According to PBEsol, Ba2RuAlO6 in Fm-3m (+3% shear strain between [110] and [001]) (remark: not the ground state) has a DOS near E<sub>F</sub> (about ±0.2 eV) of 0.250 states/eV per atom, a spin polarization P close to the Fermi level of 41.44 %, a largest local magnetic moment (spin contribution) of 1.458 μB, a strain energy of 4.213 meV/atom and a stress in shear of 3.720 GPa.